Q: What does r2SCAN give for an O atom (bonded to 1 In, 1 Ga and 1 Zn; 3.38 Å from the defect) at an O vacancy (charge 0; the missing O was bonded to 2 In and 2 Zn; nearest metals In at 1.5 Å, Zn at 2.3 Å, In at 2.3 Å, Zn at 3.3 Å and Ga at 3.4 Å) in amorphous InGaZnO4 of low density (5.24 g/cm³) (remark: such values missed their lab check; a learned potential made the glass)?
A: The ¹⁷O NMR quadrupolar coupling parameter C_Q is 6.05 MHz and the electric field gradient asymmetry parameter is 0.09.